With phonons alone in r²SCAN, at 300 K, we obtain for Li₂PtAu [I4/mmm, No. 139] a mean free path of electrons at 300 K in r2SCAN of 28.2 nm.

Calculations on Lu2PBr2 [P-3m1] with phonons alone in r²SCAN, at 300 K yield a mean free path of electrons at 300 K in r2SCAN of 10.0 nm.

With phonons alone in r²SCAN, at 300 K, we obtain for Na3Pt7B2 [R-3m] a mean free path of electrons at 300 K in r2SCAN of 6.8 nm.

Calculations on BaIr₂BP [P4/nmm, No. 129] with phonons alone in r²SCAN, at 300 K yield a mean free path of electrons at 300 K in r2SCAN of 3.9 nm.

Calculations on SbTe₂ [P3̄m1, No. 164] with phonons alone in r²SCAN, at 300 K yield a mean free path of electrons at 300 K in r2SCAN of 4.2 nm.

Calculations on Mg5InSi [P4/mmm] with phonons alone in r²SCAN, at 300 K yield a mean free path of electrons at 300 K in r2SCAN of 11.7 nm.

Calculations on Ca₃N [P3̄m1, No. 164] with phonons alone in r²SCAN, at 300 K yield a mean free path of electrons at 300 K in r2SCAN of 37.8 nm.

Calculations on RbCo₂P₂ [I4/mmm, No. 139] with phonons alone in r²SCAN, at 300 K yield a mean free path of electrons at 300 K in r2SCAN of 13.3 nm.

Calculations on Th2Hg [I4/mcm] with phonons alone in r²SCAN, at 300 K yield a mean free path of electrons at 300 K in r2SCAN of 3.6 nm.

Calculations on Li3Pd4Pb [P4/mmm] with phonons alone in r²SCAN, at 300 K yield a mean free path of electrons at 300 K in r2SCAN of 17.2 nm.

Calculations on SrRuPH [P4/nmm] with phonons alone in r²SCAN, at 300 K yield a mean free path of electrons at 300 K in r2SCAN of 11.8 nm.

Calculations on MgIr₂Si [Fm3̄m, No. 225] with phonons alone in r²SCAN, at 300 K yield a mean free path of electrons at 300 K in r2SCAN of 67.0 nm.

With phonons alone in r²SCAN, at 300 K, we obtain for Th3B2C3 [P2/m] a mean free path of electrons at 300 K in r2SCAN of 4.5 nm.

Calculations on TaSb [P6̄m2, No. 187] with phonons alone in r²SCAN, at 300 K yield a mean free path of electrons at 300 K in r2SCAN of 34.5 nm.

Calculations on PdTe [R3m] with phonons alone in r²SCAN, at 300 K yield a mean free path of electrons at 300 K in r2SCAN of 6.6 nm.

Calculations on La₃AlCl₃ [Pm3̄m, No. 221] with phonons alone in r²SCAN, at 300 K yield a mean free path of electrons at 300 K in r2SCAN of 15.8 nm.